Calculated properties

According to OFR2, U3Ru2RhSn3 (P-6) (remark: doubtful: it includes the strain energy of another functional's geometry) has a formation energy per atom of -0.32 eV/atom.